Computed values

Crystal, System, Functional, Remark, Marcus activation energy for hole capture by the defect in charge state -1 [eV]
m-HfO₂, "H–Ba defect pair (Hᵢ–Ba_Hf), total magnetic moment 1 μB for q = 0 and 0 μB for q = -1, metastable configuration at q = -1", DD-r2SCAN, "one charge is never the lowest (negative U); the host also self-traps holes; such barriers missed their lab check, and real ones can be far lower", 0.02